{"compound": "cluster of 2 Al atoms on TiN(111) where the next N layer is replaced in full by NH", "system": "non-reacted adsorption configuration", "method": "DFT (PBEsol)", "remark": "the same calculation in r2SCAN+rVV10 missed its lab check; an idealized termination", "energy of the heaped or upright form less the flat-lying form [eV]": 1.68}
{"compound": "a 2-atom Ta cluster on monolayer MoS2", "system": "unreacted with the surface", "method": "DFT (PBEsol)", "remark": "the same calculation in r2SCAN+rVV10 missed its lab check; a much lower form may have been missed; rests on an intact structure that is metastable against reacting with the surface; the heaped form may be barely stable, or a saddle", "energy of the heaped or upright form less the flat-lying form [eV]": 1.47}
{"compound": "Ni_2 on hydroxylated α-Al2O3(0001) (15.3 bridging OH nm⁻²)", "system": "non-reacted adsorption configuration", "method": "HSE06+D3(BJ)//r2SCAN+rVV10", "remark": "the same calculation in r2SCAN+rVV10 missed its lab check; may include a change of the surface itself", "energy of the heaped or upright form less the flat-lying form [eV]": -0.19}
{"compound": "Sb_3 on fully CH3-terminated Si(111) (one CH3 on each top Si atom)", "system": "non-reacted adsorption configuration", "method": "DFT (PBEsol)", "remark": "the same calculation in r2SCAN+rVV10 missed its lab check; may include a change of the surface itself", "energy of the heaped or upright form less the flat-lying form [eV]": 0.03}